We ran r2SCAN + SOC on Y₅Ru₂ (C2/c) (r2SCAN-optimized geometry with lattice parameters b < c < a) and found that its Fermi velocity averaged over the Fermi surface is 2.17 ×10⁵ m/s.
When a Ga atom (bonded to 4 O at 1.82 to 1.88 Å) in a-InGaZnO (In:Ga:Zn = 4:2:3) (quenched, defect-free, sample ID 2) is calculated with HSE06 on r2SCAN geometries (remark: such values missed their lab check; a learned potential made the glass), the ⁷¹Ga quadrupole coupling C_Q (eQV_zz/h) is 22.1 MHz.
When Si vacancy in Mo5Si3 (I4/mcm) is calculated with r²SCAN (remark: not checked against measurements; a lower path may exist), the migration volume in the basal plane is 11.5 Å3, the harmonic TST attempt frequency (Vineyard) for basal-plane hops is 20 THz and the unstable-mode frequency (magnitude) at the saddle point for a jump in the ab plane is 6.5 THz.
When F-substituted C54-TiSi₂(131) (one Ti site, 2.8 Å below the Si/Ti-terminated surface) (off-site relaxation of F, indices for a cell with a < b < c) is calculated with RPBE on rescaled rev-vdW-DF2 geometries (remark: the same calculation in rev-vdW-DF2 missed its lab check on pure metals; a host atom moved far off its site), the F-for-Ti substitutional energy with μ(F) = E(HF, gas) − ½E(H₂, gas) and μ(Ti) = E(solid Ti) per atom is 4.16 eV.
When an isolated neutral Rh–Ta atom pair (lowest-energy spin-unrestricted solution found) is calculated with scalar-relativistic r2SCAN, the expectation value of the S² operator with the atoms 1.4 Å apart is 2.01, the expectation value of the S² operator with the atoms 1.5 Å apart is 2.01, the expectation value of the S² operator with the atoms 1.6 Å apart is 2.02, the expectation value of the S² operator with the atoms 1.8 Å apart is 2.02 and the expectation value of the S² operator with the atoms 2 Å apart is 2.02.
When one H2O molecule in B/P co-doped amorphous silica (3 B and 2 P per 14 Si, Si₂₈B₆P₄O₇₅ supercell) is calculated with transition-state theory on PBE0-D3(BJ) on r2SCAN+rVV10 geometries (remark: not checked against measurements; the glass is a bond-switching model; uncertain by an order of magnitude or more; a real film may be far more permeable; in some cells a lower path may be missing), the base-10 logarithm of the dilute-gas permeability P in mol/(m s Pa) at 200 °C, median across 5 cells is -17.9, the base-10 logarithm of the dilute-gas permeability P in mol/(m s Pa) at 400 °C, median across 5 cells is -17.1 and the base-10 logarithm of the dilute-gas permeability P in mol/(m s Pa) at 900 °C, median across 5 cells is -16.4.
When the gas-phase dissociative ionization e⁻ + Al(CF3)Cl2 → Al(CF3)Cl + Cl⁺ + 2 e⁻ is calculated with B2GP-PLYP-D3(BJ)//ωB97X-D3(BJ) (remark: not checked against measurements), the 0 K thermochemical threshold energy is 17.82 eV.
When the gas-phase dissociative electron attachment e⁻ + Pd(acac) → Pd⁻ + acac (acac: acetylacetonato) is calculated with ωB97M-V//ωB97X-D3(BJ) (remark: not checked against measurements), the 0 K thermochemical threshold energy is 2.18 eV.
When the reaction phenol → OPh* + H* (by O-H scission, opening one of the surface's Si-O bonds) on methylated amorphous SiO2 (a model of SiOCH), with 2.8 Si-CH3 and 1.4 OH per nm² (1.45 nm² cell) is calculated with rev-vdW-DF2//r2SCAN+rVV10 (remark: not checked against measurements; one patch of a glass that a learned potential made; the slab may have a lower form), the adsorbed-product state energy with respect to the isolated reactants is -0.61 eV.
When Ba₂MgIr₄Ge₄ (Cmcm) (after r2SCAN structural relaxation, unit cell with b < a < c) is calculated with PBEsol, the Fermi velocity averaged over the Fermi surface is 3.19 ×10⁵ m/s.
We ran B2GP-PLYP-D3(BJ)//ωB97X-D3(BJ) on the gas-phase dissociation GaBr3(PMe3) → GaBr2(PMe3) + Br (remark: not checked against measurements) and found that its bond strength (BDE, 0 K) is 3.91 eV.
We ran r2SCAN+rVV10 on NEt3 adsorbed on hydroxylated anatase TiO2(001), with 4.7 terminal OH per nm² (molecularly adsorbed at 0.78 per nm²) (remark: the real surface's reconstruction is left out; at best metastable, as a reacted form is lower in r2SCAN+rVV10) and found that its length of the shortest adsorbate-to-surface N-Ti bond is 2.52 Å, its largest C-N bond length change, adsorbed minus free molecule is 0.029 Å and its largest C-H bond length change, adsorbed minus free molecule is -0.016 Å.